Computed values

According to DFT (PBEsol), a sheet of GaB3N2P2 (+2% uniaxial strain in its plane, at right angles to a shortest lattice vector) has a calculated minimum direct energy gap of 1.968 eV.
At the DFT (PBEsol) level, Sc$_{2}$Pd$_{3}$Ag intermetallic (#99) (remark: without LO-TO splitting) shows a highest Γ-point phonon frequency of 222 cm⁻¹.